compound & symmetry & case & theory & remark & result \\
\hline
cubic AgW3 & Fm-3m, No. 225 & - & LDA & doubtful & average vF 2.459 10⁵ m/s \\
hexagonal CrAl2 & P6/mmm, No. 191 & - & GGA-PBEsol & doubtful & average vF 2.270 10⁵ m/s \\
PdIn & Cmcm & - & GGA-PBEsol & doubtful & average vF 9.127 10⁵ m/s \\
L12 VRh3 & - & (001)-plane biaxial strain: +1.6% & vdW-DF-C09 & - & average vF 4.744 10⁵ m/s; strain energy per atom 9.793 meV per atom; ⟨σ∥⟩ (tension positive) 7.030 GPa \\
cubic MgAu2Ga & Fm-3m, No. 225 & - & LDA & doubtful & average vF 10.45 10⁵ m/s \\
hcp Hf & P6_3/mmc, No. 194 & - & GGA-PBEsol & doubtful & average vF 3.507 10⁵ m/s \\
cubic Au3Cu & Pm-3m, No. 221 & - & GGA-PBEsol & - & average vF 8.284 10⁵ m/s \\
rhombohedral Eu2PBr & R-3m, No. 166 & [11-20] axis strained uniaxially by +1% & r²SCAN & - & average vF 0.503 10⁵ m/s; spin polarization around the Fermi energy 96.62 %; highest spin moment of any atom 6.520 μB \\
TiNi2Pt & P4/mmm & - & rSCAN & - & average vF 2.509 10⁵ m/s \\
AuVTe2 & R-3m & at 15 GPa & SG4 & doubtful & average vF 2.899 10⁵ m/s \\
orthorhombic Ba2ZnGa & Imm2, No. 44 & - & GGA-PBEsol & - & average vF 3.647 10⁵ m/s \\
B19 VPt & Pmma & +3.6% uniaxial strain along [100], other dimensions held & LDA & - & average vF 3.123 10⁵ m/s; strain energy per atom 26.08 meV per atom; uniaxial stress (+ tensile, − compressive) 15.91 GPa \\